Calculated properties

interstitial F in amorphous In-Ga-Zn oxide (In:Ga:Zn = 3:1:1), at a site where it rests at charge -1 as a fluoride ion, with F bonded to Ga at 2.13 Å, In at 2.13 Å, Fermi level at the conduction band minimum, against ½F2 | HSE06 (relaxed in HSE06) (remark: a learned potential made the glass; not checked against measurements; one site in one model) | formation energy at charge -1: -2.45 eV